Calculated properties

* Nb, Fe<sub>Nb</sub>, 1 of 32 replaced: optPBE-vdW energy of substitution 0.05 eV
* stannite Ag<sub>2</sub>ZnSnS<sub>4</sub>, O<sub>S</sub>, 1 of 16 replaced: LDA energy of substitution -0.71 eV
* Ge<sub>3</sub>Si<sub>3</sub>N<sub>8</sub> [P3], Ga<sub>Ge</sub> (site 1 of 2), 1 of 6 replaced: MACE-MPA-0 (machine-learned potential) energy of substitution 0.25 eV
* Pd<sub>5</sub>ZnP (palladium zinc phosphide) [P4/mmm], As<sub>P</sub>, 1 of 4 replaced: PBEsol energy of substitution 0.79 eV
* h-YInO<sub>3</sub>, Fe<sub>In</sub>, 1 of 6 replaced: r2SCAN+rVV10 (remark: doubtful: it includes the strain energy of another functional's geometry) energy of substitution 0.47 eV
* La<sub>2</sub>AuZnSi<sub>2</sub> (lanthanum gold zinc silicide) [P-6m2], Y<sub>La</sub>, 1 of 8 replaced: r2SCAN+SOC energy of substitution 0.15 eV
* SrCaSn<sub>2</sub>O<sub>6</sub> (strontium calcium tin oxide) [Pmn2<sub>1</sub>], Cl<sub>O</sub> (site 4 of 4), 1 of 24 replaced: PBEsol energy of substitution 3.57 eV
* HfTiSe<sub>4</sub> (hafnium titanium selenide) [P2/m], Ta<sub>Ti</sub>, 1 of 4 replaced: MACE-MPA-0 (machine-learned potential) (remark: doubtful: it includes the strain energy of another functional's geometry) energy of substitution 0.92 eV
* Ti<sub>3</sub>N (titanium nitride) [R-3c], vanadium substitutional on titanium, 1 of 24 replaced: PBEsol energy of substitution 0.42 eV
* rhombohedral LaAlO<sub>3</sub>, Ta<sub>La</sub>, 1 of 8 replaced: PET-OMat-S (machine-learned potential) energy of substitution 6.42 eV
* BaGa2O4 [Cc], Al substituting for Ga (site 1 of 2), 1 in 8: HSE06 energy of substitution -2.83 eV
* Sc2NO [R-3m], Zr substituting for Sc, 1 in 26: PET-OMAD-S (machine-learned potential) energy of substitution 0.69 eV
* AuCu<sub>6</sub>Sn<sub>5</sub> intermetallic [P-6m2], Mn<sub>Cu</sub> (site 1 of 3), 1 of 18 replaced: PBEsol energy of substitution 0.58 eV
* ZrTi2N4 [Cmcm], Ta substituting for Ti, 1 in 12: PBEsol energy of substitution -0.09 eV
* Ca2CdBi2 [Cmc21], In substituting for Cd, 1 in 6: vdW-DF (remark: doubtful: it includes the strain energy of another functional's geometry) energy of substitution 0.61 eV
* Mg<sub>15</sub>Co intermetallic [P-6m2], Li<sub>Mg</sub> (site 5 of 5), 1 of 45 replaced: MACE-MPA-0 (machine-learned potential) energy of substitution -0.12 eV